Simulation summary

When an extra W atom in amorphous TaB2 (relaxed from the largest voids, mean over sites) is calculated with PBEsol on r²SCAN geometries (remark: not checked against measurements; a learned potential made the glass; the glass settled further at some sites), the incorporation energy with respect to bulk W is 0.29 eV.

We ran optB86b-vdW on r²SCAN geometries on Mg_Si in CoSi₂ (Fm3̄m) (rich conditions defined by equilibrium with the elemental solids or by vacancy formation energies falling to zero, other intermetallic or compound phases disregarded) (remark: not checked against measurements) and found that its heat of solution of bulk magnesium at the Co-rich limit is 0.63 eV and its heat of solution of bulk magnesium at the Si-rich limit is 1.30 eV.

We ran r²SCAN on r²SCAN+rVV10 geometries on one CH4 molecule in amorphous SiO2 (at one cell's lowest site, centred 3.51 Å from the nearest atom of the undisturbed glass, closest contact H to O 2.87 Å) (remark: not checked against measurements; a learned potential made the glass) and found that its E(host + dissolved gas) − E(host) − E(free gas) is -0.14 eV.

We ran r²SCAN on r²SCAN+rVV10 geometries on one N2 molecule in hydrogenated amorphous carbon (a-C:H, 36 at.% H, C₉₆H₅₄ cell) (site of lowest insertion energy in one supercell, nearest atom of the unperturbed glass 2.67 Å from its center, tightest contact N–H 2.53 Å) (remark: not checked against measurements; the glass is a bond-switching model; for the intact gas, which may also react with the glass) and found that its E(host + dissolved gas) − E(host) − E(free gas) is -0.05 eV.

When one Ar atom in a-Ta₂O₅ (site of lowest insertion energy in one supercell, nearest atom of the unperturbed glass 2.35 Å from its center, tightest contact Ar–O 2.63 Å) is calculated with PBE0-D3(BJ) on r²SCAN+rVV10 geometries (remark: not checked against measurements; a learned potential made the glass), the E(host + dissolved gas) − E(host) − E(free gas) is 0.71 eV.

We ran r2SCAN meta-GGA on an Cu atom dissolved interstitially in amorphous HfAl₂O₅ (total charge -1, E_F halfway between the band edges, sample mean over cells with the metal at each cell's lowest-energy site) (remark: not checked against measurements; a learned potential made the glass; the glass settled further in some cells) and found that its incorporation energy with respect to bulk Cu is 3.23 eV and its solution energy relative to a free copper atom is -0.67 eV.

When Ge on Ti's site in Ti2N (P42/mnm) (rich limits set by the pure elements or spontaneous vacancies, ignoring other compounds) is calculated with RPBE on r²SCAN geometries (remark: not checked against measurements), the heat of solution of bulk germanium at the Ti-rich limit is 3.45 eV and the heat of solution of bulk germanium at the N-rich limit is 1.67 eV.

We ran RPBE on r²SCAN geometries on an V atom dissolved interstitially in amorphous TiN (initial guess: largest voids, structure relaxed, mean across sites) (remark: not checked against measurements; a learned potential made the glass) and found that its incorporation energy with respect to bulk V is -0.14 eV.

We ran RPBE on rescaled r²SCAN geometries on one O atom captured by the Ru monovacancy in RuSi (Pm3̄m) (O coordinated by 2 Si and 1 Ru, vacancy formation energy included, O from H₂O releasing H₂, removed Ru referenced to elemental Ru) (remark: not checked against measurements) and found that its heat of solution without zero-point correction is 3.83 eV and its E_sol incl. r2SCAN ZPE is 3.62 eV.

We ran PBE0-D3(BJ) on r²SCAN+rVV10 geometries on one triplet O2 molecule in amorphous Si₂₈B₂₄N₅₄C₈H₁₀ cell representing SiBCN with 8 at.% H (site of lowest insertion energy in one supercell, nearest atom of the unperturbed glass 3 Å from its center, tightest contact O–H 2.94 Å) (remark: not checked against measurements; the glass is a bond-switching model; bonds of the glass change; the search can miss sites where the gas takes an electron or reacts; counted from a lower form of the glass) and found that its E(host + dissolved gas) − E(host) − E(free gas) is -0.24 eV.

When an Re atom dissolved interstitially in amorphous WN (initial guess: largest voids, structure relaxed, mean across sites) is calculated with PBEsol on r²SCAN geometries (remark: not checked against measurements; a learned potential made the glass; the glass settled further at some sites), the incorporation energy with respect to bulk Re is 0.51 eV.

When Li_Al in ScAl₃ (Pm3̄m) (rich conditions defined by equilibrium with the elemental solids or by vacancy formation energies falling to zero, other intermetallic or compound phases disregarded) is calculated with r2SCAN meta-GGA (remark: not checked against measurements), the heat of solution of bulk lithium at the Al-rich limit is 0.31 eV and the heat of solution of bulk lithium at the Sc-rich limit is -0.34 eV.